DFT results

crystal	space group	system	functional	computed smallest direct gap [eV]
Mg3ZnO4	P-6m2	-	PBE+D4	2.703
Ca3 Cd1 Cl12 Rb4	Im-3m	uniaxial strain ∥ [001]: +0.75%	HSE06@PBE	6.181
Al1 Ga2 P3	P3m1	-	PBE	1.760
ZnAl<sub>2</sub>O<sub>4</sub> spinel	-	(001) biaxial strain, ε = -3%	GLLB-SC	6.679
Al1 In1 N3 Sc1	I4mm	-	HSE06	2.149
Ge1 Si4 Sn1	P3m1	-	r²SCAN	0.528
Ca4HfN4	P-1	-2% biaxial strain in the (100) plane	PBE0@PBE	3.091
Al1 Cd1 In1 O4	Imma	(001) biaxial strain, ε = +2.4%	HSE06@PBE	2.661